1. diamond cubic elemental silicon [Fd-3m], Zn_{Si}, charge -2: r2SCAN interatomic separation r(Zn-Si) for the 4 Si atoms closest to Zn 2.34 angstrom, radial force constant k_r between Zn and each of its 4 nearest Si neighbours 6.2 eV/Å²